First-principles data

When a C atom (bonded to H and 2 C, and to Ru of the surface; one of 4 alike) of intact adsorbed benzotriazole on pristine Ru(0001) (adsorbed at an areal density of 0.99/nm²) is calculated with r2SCAN on r2SCAN+rVV10 geometries, the ground-state Bader charge of C is -0.05 e, the final-state partial charge on C from Bader analysis, including the charge of the core hole is -1.13 e, the increase in the adsorbate's Bader electron population with the core hole (an overestimate of the charge transfer) is 0.87 and the spread of the C 1s initial-state shifts across like atoms (highest minus lowest) is 0.28 eV.
We ran r2SCAN on r2SCAN+rVV10 geometries on a C atom (in CH3Zn; bonded to 3 H and Zn) of reacted ZnMe2 (split into CH3Zn (on Al and Ni) and CH3 (on Al and Ni)) on clean NiAl(110) surface (adsorbed at an areal density of 1.08/nm²) (remark: other products may be lower) and found that its ground-state Bader charge of C is -0.35 e.
We ran r2SCAN on r2SCAN+rVV10 geometries on a C atom (in C2H4O2; bonded to 2 O and C, and to Ge of the surface) of reacted acetic acid (inserted into a surface Ge-Si bond) on Si0.5Ge0.5(100), with OH on each dimer's Si and H on its Ge, on alternate sides of the row (coverage 0.82 per nm²) (remark: one random arrangement of the alloy; other products may be lower) and found that its ground-state Bader charge of C is 0.79 e, its final-state partial charge on C from Bader analysis, including the charge of the core hole is -0.08 e and its increase in the adsorbate's Bader electron population with the core hole (an overestimate of the charge transfer) is 0.52.
When a defect pair of carbon replacing silicon and nitrogen replacing oxygen in α-quartz SiO2 [P3221, no. 154] (charge -1, atom: C with 1 N at 1.32 Å and 3 O at 1.45 to 1.49 Å, part of the defect) is calculated with r²SCAN, the ground-state Bader charge of C is 2.01 e.
When a C atom (bonded to H and C, and to Si of the surface; one of 2 alike) of intact adsorbed C2H2 on Si(100)-p(2×2) (clean, buckled dimers) (adsorbed at an areal density of 0.85/nm²) is calculated with r2SCAN on r2SCAN+rVV10 geometries, the ground-state Bader charge of C is -0.75 e.
We ran r2SCAN on r2SCAN+rVV10 geometries on a C atom (bonded to H, 2 C and Mg; one of 5 alike) of intact adsorbed MgCp2 on pristine Rh(111) (adsorbed at an areal density of 1.01/nm²) (remark: partly dissociated, with a bond stretched by over 18%; at best metastable, as a reacted form is lower; a charge-transfer final state, so the main line may lie higher) and found that its final-state partial charge on C from Bader analysis, including the charge of the core hole is -1.30 e and its increase in the adsorbate's Bader electron population with the core hole (an overestimate of the charge transfer) is 0.69.
When a defect pair of carbon replacing oxygen and carbon replacing oxygen in monoclinic ZrO2 [P21/c, no. 14] (charge +2, on the O site with 3 Zr at 2.05 to 2.16 Å, atom: C with 1 C at 1.25 Å and 3 Zr at 2.36 to 2.75 Å, part of the defect) is calculated with r²SCAN, the ground-state Bader charge of C is -0.85 e.
When C trapped at a vacancy of Ti in TiSi [Pnma] (C next to 2 Si and 3 Ti) is calculated with r²SCAN, the net Bader charge of carbon is -2.23 e and the V_Bader(C) is 13.6 Å^3.